DFT results

A-type Y2O3 [P-3m1], electrons by PBEsol on HSE06 bands → drift mobility at 300 K (a) 38 cm²/(V s), drift mobility at 300 K (c) 29 cm²/(V s)
Li$_2$TaNbO$_6$ [R3], electrons by PBEsol on HSE06 bands + SOC (remark: The mobility isn't shown to be converged with the carriers' mesh of wavevectors; The conductivity mass isn't shown to be converged with the carriers' mesh of wavevectors) → drift mobility at 300 K 6.9 cm²/(V s), weighted mobility at 300 K 85 cm²/(V s), diffusion coefficient at 300 K 0.18 cm²/s, momentum relaxation time at 300 K 6.8 fs, acoustic branches share of resistance to nearest 5 percent 5, conductivity mass at 300 K 1.7 m_e
tetragonal BaO2 [I4/mmm], holes by PBEsol on HSE06 bands + SOC (remark: At their thermal speed the carriers would travel less than 0.5 nm between collisions, so transport in bands, which the calculation assumes, doesn't hold) → drift mobility at 300 K (a) 1.1 cm²/(V s), drift mobility at 300 K (c) 3.3 cm²/(V s)
zinc-blende MgSe [F$\bar{4}$3m], holes by PBEsol on HSE06 bands + SOC → drift mobility at 300 K 17 cm²/(V s), weighted mobility at 300 K 54 cm²/(V s), diffusion coefficient at 300 K 0.44 cm²/s, momentum relaxation time at 300 K 13 fs, acoustic branches share of resistance to nearest 5 percent 20, conductivity mass at 300 K 1.4 m_e
chalcopyrite MgSiAs$_2$, holes by PBEsol on HSE06 bands + SOC → drift mobility at 300 K (a) 340 cm²/(V s), drift mobility at 300 K (c) 670 cm²/(V s)
Mg$_2$PN$_3$ [Cmc2$_1$], holes by PBEsol on HSE06 bands → drift mobility at 300 K 26 cm²/(V s), weighted mobility at 300 K 96 cm²/(V s), diffusion coefficient at 300 K 0.67 cm²/s, momentum relaxation time at 300 K 19 fs, acoustic branches share of resistance to nearest 5 percent 30, conductivity mass at 300 K 1.3 m_e
Ca2SnO4 [Pbam], electrons by PBEsol on HSE06 bands → drift mobility at 300 K 130 cm²/(V s), weighted mobility at 300 K 32 cm²/(V s), diffusion coefficient at 300 K 3.4 cm²/s, momentum relaxation time at 300 K 30 fs, acoustic branches share of resistance to nearest 5 percent 0.00, conductivity mass at 300 K 0.39 m_e